First-principles data

formula	case	functional	remark	ΔE_el for the reaction [eV]	ΔG_rxn (200 °C, each gas at 1 bar) [eV]	ΔG_rxn (300 °C, each gas at 1 bar) [eV]	ΔG_rxn (400 °C, each gas at 1 bar) [eV]
reaction Ti(CH3CH(CH3)O)4(g) + 2 Al(CH3)3(g) → TiAl(s) + Al(CH3CH(CH3)O)(CH3)2(g) + 5/6 CH3CH2CH3(g) + 13/6 CH3CHCH2(g) + 1/3 CH3CCH(g) + 3 CO(g) + 6 H2(g)	-	rev-vdW-DF2	this method missed its lab check, putting depositions too far uphill	10.63	2.67	1.30	-0.06
reaction Cu(hfac)(vtms)(g) + 3/2 (CH3)3CNH2(g) → Cu(s) + 1/2 Hhfac(g) + vtms(g) + 3/2 CH3C(CH2)CH3(g) + 3/2 HCN(g) + CO(g) + 3 HF(g)	Hhfac: hexafluoroacetylacetone (enol), hfac: hexafluoroacetylacetonate, vtms: vinyltrimethylsilane, SiC5H12	rev-vdW-DF2	this method missed its lab check, putting depositions too far uphill	3.70	-1.43	-2.40	-3.36
reaction Co(iPr-amd)2(g) + 2 SiCl4(g) + H2(g) → CoSi2(s) + 6 C2H4(g) + 4 HCN(g) + 8 HCl(g)	iPr-amd: N,N'-diisopropylacetamidinate	RPBE//rev-vdW-DF2	this method missed its lab check, putting depositions too far uphill	13.16	1.20	-0.98	-3.15
reaction MoCp(CO)2(NO)(g) + 4 H2(g) → Mo(s) + HCN(g) + 3 CO(g) + 3 CH4(g)	-	optB88-vdW//rev-vdW-DF2	this method missed its lab check, putting depositions too far uphill	-0.43	-1.88	-2.25	-2.61
overall reaction 5 Mo(CO)6(g) + 9 SiH2Cl2(g) → Mo5Si3(s) + 6 SiHCl3(g) + 30 CO(g) + 6 H2(g)	-	rev-vdW-DF2	this method missed its lab check, putting depositions too far uphill	21.54	1.53	-2.25	-5.98
reaction TiN(s) + Ti(CH3CH(CH3)O)4(g) → 2 TiO2(s) + 5 C(s) + 1/2 N2(g) + 7 CH4(g)	-	RPBE//rev-vdW-DF2	this method missed its lab check, putting depositions too far uphill	-4.94	-9.31	-10.08	-10.84
reaction Pt(CH3)2(cod)(g) + 45/4 O2(g) → Pt(s) + 10 CO2(g) + 13/2 H2(g) + 5/2 H2O(g)	cod: 1,5-cyclooctadiene	rev-vdW-DF2	this method missed its lab check, putting depositions too far uphill	-44.65	-49.39	-50.19	-51.01
reaction Ir(hfac)(CO)2(g) + 15/2 H2O2(g) → Ir(s) + 7 CO2(g) + 5 H2O(g) + 6 HF(g)	hfac: hexafluoroacetylacetonate	optB88-vdW//rev-vdW-DF2	this method missed its lab check, putting depositions too far uphill	-25.97	-32.55	-33.84	-35.11
the reaction Mo(N(CH3)2)4(g) + 4 Si2Cl6(g) → MoSi2(s) + 6 SiCl4(g) + 4 CH3NCH2(g) + 2 H2(g)	-	r2SCAN+rVV10//rev-vdW-DF2	this method missed its lab check, putting depositions too far uphill	1.62	-3.59	-4.50	-5.40
reaction Co(acac)2(g) + 8 O2(g) → Co(s) + 10 CO2(g) + 7 H2(g)	acac: acetylacetonate	r2SCAN+rVV10//rev-vdW-DF2	this method missed its lab check, putting depositions too far uphill	-28.87	-34.56	-35.51	-36.47
reaction 7 Al(CH3CH(CH2)CH3)3(g) + 2 Ni(CH2CHCH2)2(g) → Ni2Al3(s) + 4 Al(CH3CH(CH2)CH3)2(CH2CHCH2)(g) + 13 CH3C(CH2)CH3(g) + 13/2 H2(g)	-	rev-vdW-DF2	this method missed its lab check, putting depositions too far uphill	4.35	-7.59	-9.71	-11.85
reaction of one gaseous W(C6H6)2 with 6 gaseous O2 to give solid tungsten plus one gaseous C6H6, 6 gaseous CO2 and 3 gaseous H2	-	rev-vdW-DF2	this method missed its lab check, putting depositions too far uphill	-26.06	-28.09	-28.45	-28.82